First-principles data

formula, system, method, remark, result
"2D SnS (monolayer, SnS prototype)", initially polar structure relaxed at +2% zigzag strain and fixed armchair cell length, PBEsol, not checked against measurements; another form is lower than the polar one, valence band maximum relative to the vacuum above -4.548 eV; conduction band minimum relative to the vacuum above -3.349 eV
"PtS2 on HfS2 (antiparallel heterobilayer, AbC BaC stacking)", "stacking order: bottom → top, anions: uppercase, in-plane lattices: strained to match", optB86b-vdW, not checked against measurements, valence band maximum relative to the vacuum above -6.381 eV; conduction band minimum relative to the vacuum above -5.549 eV
antiparallel two-layer stack with the lower GaSe layer on AbbA sites and the upper HfSe2 layer on CbA sites, "stacking order: bottom → top, anions: uppercase, in-plane lattices: strained to match", rev-vdW-DF2, not checked against measurements, valence band maximum relative to the vacuum above -5.753 eV; conduction band minimum relative to the vacuum above -5.182 eV
PtSe2 monolayer on a polar single-layer CuInP2Se6 substrate, "cells: √3×√3 on 1×1, rotation: 30°, strained to fit: polar layer, its dipole: away from PtSe2, its contact side: without Cu", HSE06 on r²SCAN+rVV10 geometries, not checked against measurements, valence band maximum relative to the vacuum above (at Γ in the supercell's folded zone) -6.113 eV; share of the valence band maximum on layer 1 from the bottom 0.00 %; share of the valence band maximum on layer 2 from the bottom 100 %; conduction band minimum relative to the vacuum above (at Γ in the supercell's folded zone) -4.421 eV; share of the conduction band minimum on layer 1 from the bottom 98 %; share of the conduction band minimum on layer 2 from the bottom 2 %
5-layer stack of H-MoTe2 in AbA CaC AbA CaC AbA stacking, "registry given bottom first, anions in caps", optB86b-vdW, not checked against measurements, valence band maximum relative to the vacuum above -4.988 eV; conduction band minimum relative to the vacuum above -4.143 eV
3R-stacked bilayer MoSe2 (AbA BcB), "with +4% biaxial strain applied, stacking notation starts at the bottom, capitals mark anions", optB86b-vdW, not checked against measurements, valence band maximum relative to the vacuum above -5.139 eV; conduction band minimum relative to the vacuum above -4.575 eV
"a stack of MoSe2, MoSe2 and WSe2 (bottom to top) in AbA BaB AbA stacking", "sites lettered from the bottom, anions in capitals, strained to a common lattice", rev-vdW-DF2 with spin-orbit coupling, not checked against measurements, valence band maximum relative to the vacuum above (at K) -5.092 eV; share of the valence band maximum on layer 1 from the bottom 0.00 %; share of the valence band maximum on layer 2 from the bottom 2 %; share of the valence band maximum on layer 3 from the bottom 98 %; conduction band minimum relative to the vacuum above (at 0.56 of the way from Γ to K) -4.205 eV; share of the conduction band minimum on layer 1 from the bottom 35 %
"few-layer MoS2 (5 layers, stacking order AbA-BcB-AbA-BaB-AcA)", "registry given bottom first, anions in caps", r²SCAN+rVV10, not checked against measurements, valence band maximum relative to the vacuum above (at Γ) -5.555 eV; share of the valence band maximum on layer 1 from the bottom 8 %; share of the valence band maximum on layer 2 from the bottom 35 %; share of the valence band maximum on layer 3 from the bottom 34 %; share of the valence band maximum on layer 4 from the bottom 18 %; share of the valence band maximum on layer 5 from the bottom 4 %
bilayer of α-In2Se3-type Ga2Se3 (fourfold side down) in AbBcA BcCaB stacking, "registry given bottom first, anions in caps", r²SCAN+rVV10, not checked against measurements, valence band maximum relative to the vacuum above (at 0.32 of the way from Γ to M) -6.370 eV; share of the valence band maximum on layer 1 from the bottom 0.00 %; share of the valence band maximum on layer 2 from the bottom 100 %; conduction band minimum relative to the vacuum above (at M) -6.083 eV; share of the conduction band minimum on layer 1 from the bottom 97 %; share of the conduction band minimum on layer 2 from the bottom 3 %
bilayer of PtSSe (S-Pt-Se from the bottom) on H-MoTe2 in AbA BcA stacking, "stacking order: bottom → top, anions: uppercase, in-plane lattices: strained to match", optB86b-vdW, not checked against measurements, valence band maximum relative to the vacuum above -4.858 eV; conduction band minimum relative to the vacuum above -4.275 eV
a 5-layer stack of BN in Ab Bc Cb Ba Ab stacking, "sites lettered from the bottom, anions in capitals", LDA, not checked against measurements, valence band maximum relative to the vacuum above -5.837 eV; conduction band minimum relative to the vacuum above -1.967 eV
bilayer of WSSe (Se-W-S from the bottom) on MoSSe (Se-Mo-S from the bottom) in AbA BcB stacking, "stacking order: bottom → top, anions: uppercase, in-plane lattices: strained to match", HSE06 on r²SCAN+rVV10 geometries, not checked against measurements, valence band maximum relative to the vacuum above (at Γ) -6.152 eV; share of the valence band maximum on layer 1 from the bottom 12 %; share of the valence band maximum on layer 2 from the bottom 88 %; conduction band minimum relative to the vacuum above (at K) -5.123 eV; share of the conduction band minimum on layer 1 from the bottom 100 %; share of the conduction band minimum on layer 2 from the bottom 0.00 %